Computed values

NaLiMnI4 (space group I-4) was studied in DFT (r2SCAN), where its hole mass (harmonic mean over directions) equals 1.238 m_e, its shear modulus (Hill average) equals 2.37 GPa, its Young's modulus (Hill average) equals 6.44 GPa, its elastic constant C11 equals 10.16 GPa, its elastic constant C12 equals 4.94 GPa and its elastic constant C13 equals 7.01 GPa.
An atomically thin sheet of Hf2TiSnS8 (space group C2/m) (thickness of 2 layers) was studied in r2SCAN+D3(BJ), where its hole mass (harmonic mean over directions) equals 0.353 m_e.